First-principles data

vacuum-separated Hf0.5Zr0.5O2 (-111) slab containing 6 cation layers and constructed from the monoclinic structure (space group P21/c), Hf and Zr in alternate planes, bare, doped with 1 La for Hf and 1 interstitial H per 44 Å² cell, dopants in the second cation layer by r2SCAN+rVV10 (remark: not checked against measurements) -> mean doping-induced bond-vector change in cation layer 1 from the dopant-side face 0.10 Å, mean doping-induced bond-vector change in cation layer 2 from the dopant-side face 0.25 Å, mean doping-induced bond-vector change in cation layer 3 from the dopant-side face 0.12 Å, mean doping-induced bond-vector change in cation layer 4 from the dopant-side face 0.03 Å, mean doping-induced bond-vector change in cation layer 5 from the dopant-side face 0.01 Å, mean doping-induced bond-vector change in cation layer 6 from the dopant-side face 0.00 Å
Cu (copper) (Fm-3m, No. 225), Co_Cu–Co_Cu defect pair, 108-site supercell, 2.52 Å apart, on lattice sites 2.53 Å apart, sharing 4 host neighbours, parallel moments by r2SCAN meta-GGA -> change in total relaxation volume on association of the two defects -0.6 Å³, max. displacement of a matrix atom 0.01 Å, net Bader charge of cobalt 0.17 e, shortest Co-Cu interatomic distance 2.53 Å, offset Δr(Co) from the lattice site 0.00 Å
subsurface interstitial F under the Ru/Si-terminated CsCl-type RuSi(110) surface, the most weakly bound atom of an adsorbed layer of 9.6 F atoms/nm² (7 per cell), with the others left on the surface, most stable site up to 2.15 Å deep by rev-vdW-DF2 (remark: this method missed its lab check on pure metals; a host atom moved far off its site; metastable, as a structure with a displaced host atom lies over 1 eV lower; reference state: metastable, as a structure with another adatom moved lies lower) -> relative energy (on-surface fluorine taken as zero) 3.69 eV
ZrAl3 (I4/mmm), D023 structure, in tension along [001], other stresses relaxed by r2SCAN meta-GGA (remark: past the first instability in r2SCAN) -> lateral strain in the [100] direction at 15% elongation -1.5 %, lateral strain in the [100] direction at 17.5% elongation -1.9 %, lateral strain in the [100] direction at 20% elongation -2.3 %, lateral strain in the [100] direction at 22.5% elongation -3.0 %
Ga diffusion in the Rh bulk by RPBE (remark: the same calculation in r2SCAN missed its lab check) -> relative stability of substitutional Ga (energy above the lowest-energy Ga state there) 0.00 eV, energy of substitutional Ga paired with an Rh-site vacancy, relative to the lowest-energy Ga state there 1.60 eV
N at the fcc Au Σ5 (310)[001] symmetric tilt GB, one solute atom per 0.54 nm² by r2SCAN meta-GGA (remark: not checked against measurements) -> surface segregation energy from an interstitial site in bulk Au, solute at its most stable site on either fracture surface (negative if bound) -1.36 eV
wet acid-etch step hydrolysing the Hf-O bond of Hf(OH)3-OSi(OH)3, a cluster model of Hf silicate, with H3O⁺ in water, 3 further explicit waters, etchant at 1 mol/L, hydrolysis by ωB97M-V/SMD//B3LYP-D4 (remark: this method missed its lab check; the metal has fewer neighbors than in many solids, so may react far more easily than its film; the metal may hold too few waters; ωB97M-V's barriers on metals are below measured ones; forms with a further bridge, which can be much lower, were left out) -> gas-phase electronic energy term in the Gibbs free energy barrier ΔG‡ at 25 °C 52.6 kJ mol⁻¹, continuum solvation contribution to the Gibbs energy of activation at 25 °C -9.0 kJ mol⁻¹, zero-point vibrational energy (ZPVE) contribution to the Gibbs energy of activation at 25 °C 3.7 kJ mol⁻¹, thermal enthalpy term in the activation free energy at 25 °C -5.1 kJ mol⁻¹, entropy term (-TΔS) of the free energy barrier at 25 °C 11.7 kJ mol⁻¹
alpha-aluminum(III) oxide (R-3c, No. 167), Os_Al center, in its lowest form at each charge by DD-r2SCAN (remark: not checked against measurements) -> defect relaxation volume in charge state +1 at E_F = E_VBM 7.2 Å³, relaxation volume (charge state +1, electron reservoir at the CBM) 15.3 Å³
amorphous InGaZnO_x (In/Ga/Zn molar ratio 1/1/4), O atom (bonded to 4 Zn at 1.93 to 2.10 Å), defect-free, quenched sample 5 by r2SCAN with semicore states (remark: such values missed their lab check; a learned potential made the glass) -> ¹⁷O QCC (C_Q) 2.57 MHz
cubic boron monoarsenide (F-43m, No. 216), (V_B–Si_B) defect complex, in its lowest form at each charge by HSE06 hybrid DFT (remark: the spin is unsure; not checked against measurements) -> (0/-1) charge transition level above the VBM at -1.5% hydrostatic volume change 0.768 eV, (0/-1) charge transition level above the VBM at +1.5% hydrostatic volume change 0.780 eV, ε(0/-1) − E_VBM at -2% (001) biaxial strain, lowest-energy orientation 0.764 eV, ε(0/-1) − E_VBM at +2% (001) biaxial strain, lowest-energy orientation 0.584 eV, ε(0/-1) − E_VBM for the lowest-energy orientation under [110] uniaxial stress at -1% strain 0.667 eV, ε(0/-1) − E_VBM for the lowest-energy orientation under [110] uniaxial stress at +1% strain 0.727 eV
H at an interstitial site in amorphous In-Mg oxide (In:Mg = 5:1 at. ratio), 145-atom sample no. 5 by r2SCAN + transition-state theory (remark: a learned potential made the glass; not checked against measurements) -> H/D diffusivity ratio, D_H/D_D, at 100 °C 1.1, H/D diffusivity ratio, D_H/D_D, at 200 °C 1.1, H/D diffusivity ratio, D_H/D_D, at 300 °C 1.3, H/D diffusivity ratio, D_H/D_D, at 400 °C 1.3
amorphous InGaZnO_x (In/Ga/Zn molar ratio 2/1/3), O atom (bonded to 2 In and 1 Zn; 3.96 Å from the defect) at an O vacancy holding one H (charge -1; as H on metal; the missing O was bonded to 2 In and 2 Zn; nearest metals Zn at 1.8 Å, Zn at 1.9 Å, In at 2.4 Å, In at 3.1 Å and Zn at 3.5 Å) by r2SCAN meta-GGA (remark: such values missed their lab check; a learned potential made the glass; the structure isn't a minimum in HSE06; it may ionize in a larger cell; metals trap two of the electrons, and in HSE06 such forms are almost never as stable as charge +1) -> ¹⁷O QCC (C_Q) 4.26 MHz, η_Q 0.80
wurtzite AlN with Mg on 8.33% of the cation sites and Ti on 8.33% of the cation sites, (0001) film at -2% biaxial strain, one quasi-random Al40Mg4Ti4N48 cell, uniform polarization reversal through the layered hexagonal structure by DFT (PBEsol) (remark: the same calculation in r2SCAN+rVV10 missed its lab check; real films switch at far lower fields) -> intrinsic coercive field from the maximum slope of the switching path, forward 36.4 MV/cm, E_c,int from the path's maximum slope, backward direction 35.1 MV/cm
the gas-phase ligand exchange TiH2Br2 + AlH3 → TiH3Br + AlH2Br by collision-limit rate theory on r2SCAN-D4//ωB97X-D3(BJ) (remark: not checked against measurements; no saddle was found, and the real rate may be far lower; the pair may lose H2 instead; one step's saddle wasn't found in DFT; the pair may be trapped as a complex) -> decadic logarithm of an upper limit on the reaction rate constant in cm³ per molecule per second at 100 °C in the high-pressure limit -16.3, decadic logarithm of an upper limit on the reaction rate constant in cm³ per molecule per second at 200 °C in the high-pressure limit -14.7, decadic logarithm of an upper limit on the reaction rate constant in cm³ per molecule per second at 300 °C in the high-pressure limit -13.6, decadic logarithm of an upper limit on the reaction rate constant in cm³ per molecule per second at 400 °C in the high-pressure limit -12.8
4H-SiC (P63mc), Pd on Si's site, 4H polytype, hexagonal (h) Si site, charge +2, no free-carrier scattering, averaged over directions by HSE06 (partly with r2SCAN force constants) + T-matrix and Boltzmann transport (remark: the same calculation in r2SCAN missed its lab check on dopants that give free carriers; the defect's scattering is probably a little low; from a small supercell, whose images affect the defect strongly) -> defect concentration for a 10% reduction in lattice thermal conductivity at 300 K 1.1e+18 cm⁻³, defect concentration for a 50% reduction in lattice thermal conductivity at 300 K 4.1e+19 cm⁻³
monoclinic ZrO2 (P21/c), N on O's site next to Ta on Zr's site, charge +1, spin 1/2, on the O site with 3 Zr at a mean 2.09 Å, about C1 symmetry, nucleus: Zr with 6 O at 2.03 to 2.26 Å and 1 N at 2.25 Å, 2.25 Å from the atom with the most spin by r2SCAN on HSE06 geometries (remark: this charge is never the stable one) -> Voronoi spin population of the atom -0.009 electrons